PBEsol ΔSCF on r2SCAN+rVV10 geometries predicts that an O atom (in C5H2F6O2; bonded to H and C; donating an H bond to O) of reacted hexafluoroacetylacetone (enol) (turned into C6H5F6O2 (with CH3 from the slab, on Si)) on amorphous SiO₂ surface with Si-CH₃ species at an areal density of 4.1 nm⁻² (surface coverage 0.69 nm⁻²) (remark: not checked against measurements; one small patch, and a learned potential made the glass; other products may be lower) has a core-level O 1s binding-energy shift (relative to O bonded to H and C in gaseous Hhfac) of -1.90 eV. r2SCAN ΔSCF on r2SCAN+rVV10 geometries gives an O atom (bonded to C and Si, and to Al of the surface) of intact adsorbed SiMe3(OMe) on clean α-Al₂O₃(0001) slab (surface coverage 0.73 nm⁻²) (remark: not checked against measurements; at best metastable, as a reacted form is lower) a core-level O 1s binding-energy shift (relative to O bonded to C and Si in gaseous SiMe3(OMe)) of 1.29 eV, an initial-state part of the O 1s shift (relative to O bonded to C and Si in gaseous SiMe3(OMe)) of 2.31 eV and a final-state (screening) part of the O 1s shift (relative to O bonded to C and Si in gaseous SiMe3(OMe)) of -1.02 eV. PBEsol ΔSCF on r2SCAN+rVV10 geometries gives an O atom (in MoO2; bonded to Mo; one of 2 alike) of the adsorbed product of the step O-H* + O-MoO2Cl* → (O)2MoO2* + HCl (earlier: MoO2Cl2 binds at O-H and loses Cl as HCl) on OH/H-terminated Si(100)-(2×1) (one of each per dimer, all OH on the same side of the dimer row) (surface coverage 0.85 nm⁻²) (remark: not checked against measurements; the product may have lower forms; less sure, as electrons probably drifted into a level that the hole pulls down) an EB(O 1s) − EB(O 1s, O bonded to Mo in MoO₂Cl₂ gas) of -3.28 eV. PBEsol ΔSCF on HSE06 geometries gives an O atom (bonded to 1 H at 0.96 Å, 1 Si at 1.67 Å and 1 Zr at 2.32 Å; bonded to the added H; 0.9 Å into the amorphous SiO2 from the interface) at interstitial H (charge +1; 1.4 Å into the amorphous SiO2 from the interface) in a stack of orthorhombic Hf0.5Zr0.5O2(100) on amorphous SiO2 (remark: atoms' shifts narrowly missed their lab check; one small model of the interface; the alloy is an ordered stand-in) a defect-induced shift in the O 1s binding energy of the same atom of 3.17 eV, an initial-state component of the O 1s CLS vs. the same atom in the defect-free cell of 2.36 eV and a core-hole screening contribution to the O 1s shift with respect to the same atom in the absence of the defect of 0.81 eV. r2SCAN ΔSCF gives an O atom (neighbours Zn at 1.90 Å (which has 4 O), Zn at 2.00 Å (4 O), Zn at 2.00 Å (3 O), In at 2.37 Å (6 O); 3.14 Å from the defect) at interstitial H (charge -1; as H on metal; nearest metals Zn at 1.7 Å, Zn at 1.9 Å, Zn at 2.3 Å, Zn at 2.6 Å and Zn at 3.1 Å) in amorphous In-Zn oxide (In:Zn = 1:5) (remark: not checked against measurements; a learned potential made the glass; usually not the lowest form at this charge; without the cell's charged background, about 0.2 eV higher per unit of positive charge) a ΔEB(O 1s) with respect to the pristine-film O average of 0.11 eV. r2SCAN ΔSCF gives an O atom (bonded to 2 Si at 1.60 to 1.63 Å with an angle of 156°; 2.5 Å from the defect's centre; 4.5 Å into the amorphous SiO2 from the electrode's outer plane) at F on O's site (2.1 Å into the amorphous SiO2 from the electrode's outer plane) in a stack of a-HfO₂/a-SiO₂ between TiN(001) electrodes with 1.7 extra O atoms per nm² (remark: atoms' shifts narrowly missed their lab check; one small model of the interface; the shift's zero is unsure by a few tenths of an eV; includes this model's interface dipole) an O 1s binding energy shift with respect to the average in defect-free amorphous HfO₂ at 3–5.5 Å from the metal of 1.87 eV. HSE06 ΔSCF predicts that an O atom (bonded to 2 Si at 1.59 to 1.72 Å with an angle of 130°; 2.3 Å from the defect's centre; 1.2 Å into the amorphous SiO2 from the interface) at interstitial H (charge -1; 0.1 Å into the Si from the interface) in a stack of (110)Si/SiO₂ structure (remark: atoms' shifts narrowly missed their lab check; one small model of the interface) has an EB − ⟨EB⟩ for O 1s (average taken inside the amorphous SiO₂ without the defect) of -2.33 eV. r2SCAN ΔSCF predicts that an O atom (neighbours Ga at 1.81 Å (which has 4 O), Zn at 1.90 Å (4 O), Zn at 1.92 Å (4 O)) in low-density amorphous InGaZnO₄ (4.75 g/cm³) (non-defective cell, melt-quench realization 5) (remark: not checked against measurements; a learned potential made the glass) has a ΔEB(O 1s) with respect to the pristine-film O average of 0.25 eV.